When HfPtSe2Te2 (P2/m) (at 4 GPa) is calculated with r²SCAN+rVV10, the D(E) averaged from about 0.2 eV below to about 0.2 eV above E_F is 0.236 states/eV per atom.

When NbCrN2 (P3m1) is calculated with DFT-PBEsol, the D(E) averaged from about 0.2 eV below to about 0.2 eV above E_F is 0.525 states/eV per atom, the average band velocity magnitude at E_F is 3.360 10⁵ m/s, the spin polarisation near the Fermi level is -13.29 % and the maximum local spin moment is 1.405 Bohr magnetons.

We ran LAK on alpha-WP2 (biaxial ε_∥ = +1%, (010) plane) and found that its D(E) averaged from about 0.2 eV below to about 0.2 eV above E_F is 0.234 states/eV per atom.

When ZrCoH2 (Cmmm, #65) is calculated with DFT-PBEsol, the D(E) averaged from about 0.2 eV below to about 0.2 eV above E_F is 0.484 states/eV per atom.